Computed values

When Cs4HgP2 (R-3m) is calculated with DD-RSH-CAM, the computed largest eigenvalue gap in the neighborhood of the Fermi level is 1.917 eV and the computed energy separation between the highest filled and lowest empty states is 1.917 eV. We ran LDA on MgCdAgCu (F222) (remark: doubtful: it includes the strain energy of another functional's geometry) and found that its MgAg2Cu–MgCd2Cu mixing energy (I4/mmm endmembers as reference) is -21.54 meV per atom.